At the HSE level, SnGeSeTe (P4mm, no. 99) (external pressure of 1.5 GPa) (remark: doubtful: the cell's symmetry or starting geometry may have kept it from a lower structure) shows a cell volume per atom of 27.2 Å^3/atom.